Calculated properties

compound; symmetry; system; method; remark; valence band maximum below the vacuum level [eV]
bayerite Al(OH)3; P21/c; (100) surface; r2SCAN+rVV10; -; 6.45
spinel magnesium cobaltite; -; (100)-oriented surface, without spin polarization; r²SCAN; -; 4.87
Ca4PI5; C2/m; (100) surface; r²SCAN; -; 5.23
Ba3Al2O5F2; I4/mmm; (001)-oriented surface; r²SCAN; -; 3.35
MgAl2SiN4; I-42m; (102)-oriented surface; r2SCAN+rVV10; -; 5.21
CsDyO2; P6_3/mmc; (0001)-oriented surface; r2SCAN+rVV10; 4f levels left out; 2.18
cubic perovskite strontium chromite; -; (211)-oriented surface; r²SCAN; -; 4.75
BaAg2SiS4; I222; (010)-oriented surface; r²SCAN; -; 5.28
KSb2Se4; P-1; (10-1) surface; r²SCAN; -; 4.56
Y3In5O12; Ia-3d; (110)-oriented surface; r²SCAN; -; 5.47
CsLi2(OH)3; Cmcm; (010) surface; r²SCAN; -; 4.36
Rb2SiS3; C2/m; (11-1)-oriented surface; r²SCAN; -; 4.51